## CuO2Sn (space group P4/nmm, No. 129)
PBE+D3(BJ) results
remark: without LO-TO splitting
highest optical phonon frequency at Γ: 545 cm⁻¹

## CdHgSSe (space group P3m1, No. 156), -0.8% axial strain in the [0001] direction
PBEsol+D3 results
remark: without LO-TO splitting
highest optical phonon frequency at Γ: 284 cm⁻¹